When MgO [Pm-3m] (at 4 GPa) is calculated with DFT-PBEsol, the electron effective mass is 0.29 m_e. We ran rev-vdW-DF2 on 1T-hafnium disulfide [P-3m1, trigonal] and found that its electron effective mass is 0.56 m_e. When V2OH2F2 [C2/c, monoclinic] (under +1.2% shear between [010] and [001]) is calculated with r²SCAN+rVV10 (remark: doubtful), the electron effective mass is 4.44 m_e. When ordered Cd0.4Hg0.4Zn0.2Te [I-4m2, tetragonal] is calculated with mTASK, the electron effective mass is 0.08 m_e. We ran vdW-DF-C09 on IBrCl2 [P-1] and found that its electron effective mass is 0.45 m_e. When chalcopyrite-type zinc germanium phosphide (biaxial ε∥ = -1.5%, (110) plane) is calculated with WC (remark: doubtful), the electron effective mass is 0.37 m_e. We ran DFT-PBEsol on BiAlO3 [R3m, rhombohedral] and found that its electron effective mass is 0.30 m_e. When BaGa2B2O7 [R32, rhombohedral] is calculated with DFT (r2SCAN), the electron effective mass is 0.56 m_e.